Calculated properties

crystal & case & functional & result \\
\hline
isolated neutral K–Nb diatomic system & lowest-energy electronic state found & scalar-relativistic r2SCAN & energy of the next electron configuration found above the lowest (0.25 Å apart) 0.89 eV; energy of the next electron configuration found above the lowest (0.3 Å apart) 0.04 eV; energy of the next electron configuration found above the lowest (0.35 Å apart) 0.33 eV; energy of the next electron configuration found above the lowest (0.4 Å apart) 0.62 eV; energy of the next electron configuration found above the lowest (0.45 Å apart) 0.62 eV; energy of the next electron configuration found above the lowest (0.5 Å apart) 0.89 eV \\
isolated neutral Sc–Zn diatomic system & lowest-energy electronic state found & scalar-relativistic r2SCAN & energy of the next electron configuration found above the lowest (0.7 Å apart) 0.33 eV; energy of the next electron configuration found above the lowest (0.9 Å apart) 0.42 eV; energy of the next electron configuration found above the lowest (1 Å apart) 0.41 eV; energy of the next electron configuration found above the lowest (1.1 Å apart) 0.40 eV; energy of the next electron configuration found above the lowest (1.2 Å apart) 0.35 eV; energy of the next electron configuration found above the lowest (1.3 Å apart) 0.02 eV \\
isolated neutral Y–Ba diatomic system & lowest-energy electronic state found & scalar-relativistic r2SCAN & energy of the next electron configuration found above the lowest (2.2 Å apart) 0.22 eV; energy of the next electron configuration found above the lowest (2.4 Å apart) 0.11 eV; energy of the next electron configuration found above the lowest (2.6 Å apart) 0.26 eV; energy of the next electron configuration found above the lowest (2.8 Å apart) 0.34 eV \\
an isolated pair of neutral Sc and Lu atoms & lowest electronic state found & scalar-relativistic r2SCAN & energy of the next electron configuration found above the lowest (0.9 Å apart) 0.43 eV; energy of the next electron configuration found above the lowest (1 Å apart) 0.44 eV; energy of the next electron configuration found above the lowest (1.1 Å apart) 0.17 eV; energy of the next electron configuration found above the lowest (1.2 Å apart) 0.71 eV; energy of the next electron configuration found above the lowest (1.3 Å apart) 0.67 eV; energy of the next electron configuration found above the lowest (1.4 Å apart) 0.61 eV \\
isolated neutral Cd–Ta diatomic system & lowest-energy electronic state found & scalar-relativistic r2SCAN & energy of the next electron configuration found above the lowest (1 Å apart) 0.27 eV; energy of the next electron configuration found above the lowest (1.1 Å apart) 0.57 eV; energy of the next electron configuration found above the lowest (1.2 Å apart) 0.88 eV; energy of the next electron configuration found above the lowest (1.8 Å apart) 0.71 eV; energy of the next electron configuration found above the lowest (2 Å apart) 0.46 eV; energy of the next electron configuration found above the lowest (2.2 Å apart) 0.14 eV \\
isolated neutral Mo–Cd diatomic system & lowest-energy electronic state found & scalar-relativistic r2SCAN & energy of the next electron configuration found above the lowest (0.4 Å apart) 0.06 eV; energy of the next electron configuration found above the lowest (0.6 Å apart) 0.77 eV; energy of the next electron configuration found above the lowest (0.7 Å apart) 0.31 eV; energy of the next electron configuration found above the lowest (0.8 Å apart) 0.37 eV; energy of the next electron configuration found above the lowest (0.9 Å apart) 0.67 eV; energy of the next electron configuration found above the lowest (1 Å apart) 0.87 eV \\
isolated neutral H–Cd diatomic system & lowest-energy electronic state found & scalar-relativistic r2SCAN & energy of the next electron configuration found above the lowest (0.25 Å apart) 0.28 eV; energy of the next electron configuration found above the lowest (0.3 Å apart) 0.38 eV; energy of the next electron configuration found above the lowest (0.35 Å apart) 0.45 eV; energy of the next electron configuration found above the lowest (0.4 Å apart) 0.49 eV; energy of the next electron configuration found above the lowest (0.45 Å apart) 0.51 eV; energy of the next electron configuration found above the lowest (0.5 Å apart) 0.53 eV \\
isolated neutral Li–Tl diatomic system & lowest-energy electronic state found & scalar-relativistic r2SCAN & energy of the next electron configuration found above the lowest (0.125 Å apart) 0.82 eV; energy of the next electron configuration found above the lowest (1.2 Å apart) 1 eV; energy of the next electron configuration found above the lowest (1.3 Å apart) 0.98 eV; energy of the next electron configuration found above the lowest (1.4 Å apart) 0.89 eV; energy of the next electron configuration found above the lowest (1.5 Å apart) 0.75 eV; energy of the next electron configuration found above the lowest (1.6 Å apart) 0.58 eV \\
an isolated pair of neutral Cr and Xe atoms & lowest electronic state found & scalar-relativistic r2SCAN & energy of the next electron configuration found above the lowest (0.5 Å apart) 0.40 eV; energy of the next electron configuration found above the lowest (0.6 Å apart) 0.59 eV; energy of the next electron configuration found above the lowest (0.7 Å apart) 0.34 eV; energy of the next electron configuration found above the lowest (1 Å apart) 0.25 eV; energy of the next electron configuration found above the lowest (1.1 Å apart) 0.22 eV; energy of the next electron configuration found above the lowest (1.2 Å apart) 0.68 eV \\
isolated neutral Ag–Hf diatomic system & lowest-energy electronic state found & scalar-relativistic r2SCAN & energy of the next electron configuration found above the lowest (1 Å apart) 0.76 eV; energy of the next electron configuration found above the lowest (1.1 Å apart) 0.50 eV; energy of the next electron configuration found above the lowest (1.2 Å apart) 0.14 eV; energy of the next electron configuration found above the lowest (1.3 Å apart) 0.03 eV; energy of the next electron configuration found above the lowest (1.4 Å apart) 0.02 eV; energy of the next electron configuration found above the lowest (1.5 Å apart) 0.02 eV \\
an isolated pair of neutral Zr and In atoms & lowest electronic state found & scalar-relativistic r2SCAN & energy of the next electron configuration found above the lowest (1.4 Å apart) 0.06 eV; energy of the next electron configuration found above the lowest (1.5 Å apart) 0.01 eV; energy of the next electron configuration found above the lowest (1.8 Å apart) 0.01 eV; energy of the next electron configuration found above the lowest (2.2 Å apart) 0.34 eV; energy of the next electron configuration found above the lowest (2.4 Å apart) 0.55 eV; energy of the next electron configuration found above the lowest (2.6 Å apart) 0.33 eV \\
isolated neutral Cd–Hg diatomic system & lowest-energy electronic state found & scalar-relativistic r2SCAN & energy of the next electron configuration found above the lowest (1.5 Å apart) 0.15 eV; energy of the next electron configuration found above the lowest (1.6 Å apart) 0.31 eV; energy of the next electron configuration found above the lowest (1.8 Å apart) 0.93 eV \\
isolated neutral Y–Sb diatomic system & lowest-energy electronic state found & scalar-relativistic r2SCAN & energy of the next electron configuration found above the lowest (2.4 Å apart) 0.64 eV \\
isolated neutral He–W diatomic system & lowest-energy electronic state found & scalar-relativistic r2SCAN & energy of the next electron configuration found above the lowest (1.4 Å apart) 0.34 eV; energy of the next electron configuration found above the lowest (1.5 Å apart) 0.07 eV; energy of the next electron configuration found above the lowest (1.6 Å apart) 0.17 eV; energy of the next electron configuration found above the lowest (1.8 Å apart) 0.55 eV; energy of the next electron configuration found above the lowest (2 Å apart) 0.75 eV; energy of the next electron configuration found above the lowest (2.2 Å apart) 0.81 eV \\
isolated neutral Sn–Ba diatomic system & lowest-energy electronic state found & scalar-relativistic r2SCAN & energy of the next electron configuration found above the lowest (0.35 Å apart) 0.37 eV; energy of the next electron configuration found above the lowest (0.6 Å apart) 0.22 eV; energy of the next electron configuration found above the lowest (0.8 Å apart) 0.72 eV; energy of the next electron configuration found above the lowest (0.9 Å apart) 0.08 eV; energy of the next electron configuration found above the lowest (1 Å apart) 0.78 eV; energy of the next electron configuration found above the lowest (2.2 Å apart) 0.75 eV \\
an isolated pair of neutral O and Ca atoms & lowest electronic state found & scalar-relativistic r2SCAN & energy of the next electron configuration found above the lowest (0.1 Å apart) 0.16 eV; energy of the next electron configuration found above the lowest (0.125 Å apart) 0.34 eV; energy of the next electron configuration found above the lowest (0.15 Å apart) 0.80 eV; energy of the next electron configuration found above the lowest (0.2 Å apart) 0.90 eV; energy of the next electron configuration found above the lowest (0.25 Å apart) 0.84 eV; energy of the next electron configuration found above the lowest (0.4 Å apart) 0.94 eV \\
isolated neutral Cd–Ba diatomic system & lowest-energy electronic state found & scalar-relativistic r2SCAN & energy of the next electron configuration found above the lowest (1.8 Å apart) 0.81 eV; energy of the next electron configuration found above the lowest (2 Å apart) 0.60 eV; energy of the next electron configuration found above the lowest (2.2 Å apart) 0.38 eV; energy of the next electron configuration found above the lowest (2.4 Å apart) 0.17 eV; energy of the next electron configuration found above the lowest (2.6 Å apart) 0.04 eV; energy of the next electron configuration found above the lowest (2.8 Å apart) 0.24 eV \\
isolated neutral P–Pd diatomic system & lowest-energy electronic state found & scalar-relativistic r2SCAN & energy of the next electron configuration found above the lowest (0.9 Å apart) 0.67 eV; energy of the next electron configuration found above the lowest (1.2 Å apart) 0.80 eV; energy of the next electron configuration found above the lowest (1.3 Å apart) 0.44 eV; energy of the next electron configuration found above the lowest (1.4 Å apart) 0.21 eV; energy of the next electron configuration found above the lowest (1.5 Å apart) 0.09 eV; energy of the next electron configuration found above the lowest (1.6 Å apart) 0.04 eV \\
isolated neutral Cl–Y diatomic system & lowest-energy electronic state found & scalar-relativistic r2SCAN & energy of the next electron configuration found above the lowest (0.2 Å apart) 0.72 eV; energy of the next electron configuration found above the lowest (0.25 Å apart) 0.47 eV; energy of the next electron configuration found above the lowest (0.3 Å apart) 0.29 eV; energy of the next electron configuration found above the lowest (0.35 Å apart) 0.24 eV; energy of the next electron configuration found above the lowest (0.4 Å apart) 0.97 eV; energy of the next electron configuration found above the lowest (0.9 Å apart) 0.64 eV \\
isolated neutral Ti–Rb diatomic system & lowest-energy electronic state found & scalar-relativistic r2SCAN & energy of the next electron configuration found above the lowest (0.25 Å apart) 0.17 eV; energy of the next electron configuration found above the lowest (0.3 Å apart) 0.48 eV; energy of the next electron configuration found above the lowest (0.35 Å apart) 0.17 eV; energy of the next electron configuration found above the lowest (0.4 Å apart) 0.25 eV; energy of the next electron configuration found above the lowest (0.45 Å apart) 0.41 eV; energy of the next electron configuration found above the lowest (0.5 Å apart) 0.58 eV \\
isolated neutral Rh–Au diatomic system & lowest-energy electronic state found & scalar-relativistic r2SCAN & energy of the next electron configuration found above the lowest (0.9 Å apart) 0.37 eV; energy of the next electron configuration found above the lowest (1 Å apart) 0.02 eV; energy of the next electron configuration found above the lowest (1.1 Å apart) 0.30 eV; energy of the next electron configuration found above the lowest (1.2 Å apart) 0.44 eV; energy of the next electron configuration found above the lowest (1.3 Å apart) 0.12 eV; energy of the next electron configuration found above the lowest (1.4 Å apart) 0.23 eV \\
isolated neutral Si–Cr diatomic system & lowest-energy electronic state found & scalar-relativistic r2SCAN & energy of the next electron configuration found above the lowest (0.3 Å apart) 0.24 eV; energy of the next electron configuration found above the lowest (0.35 Å apart) 0.42 eV; energy of the next electron configuration found above the lowest (0.7 Å apart) 0.43 eV; energy of the next electron configuration found above the lowest (0.8 Å apart) 0.08 eV; energy of the next electron configuration found above the lowest (0.9 Å apart) 0.44 eV; energy of the next electron configuration found above the lowest (1 Å apart) 0.06 eV \\
isolated neutral Be–Ca diatomic system & lowest-energy electronic state found & scalar-relativistic r2SCAN & energy of the next electron configuration found above the lowest (1.6 Å apart) 0.68 eV; energy of the next electron configuration found above the lowest (1.8 Å apart) 0.72 eV; energy of the next electron configuration found above the lowest (2 Å apart) 0.22 eV; energy of the next electron configuration found above the lowest (2.2 Å apart) 0.29 eV; energy of the next electron configuration found above the lowest (2.4 Å apart) 0.49 eV; energy of the next electron configuration found above the lowest (2.6 Å apart) 0.08 eV \\
isolated neutral C–I diatomic system & lowest-energy electronic state found & scalar-relativistic r2SCAN & energy of the next electron configuration found above the lowest (1.3 Å apart) 0.92 eV \\